According to vdW-DF3-opt2, SnTaZr [P4/nmm] (remark: doubtful: it includes the strain energy of another functional's geometry) has a formation energy per atom of -0.34 eV atom⁻¹.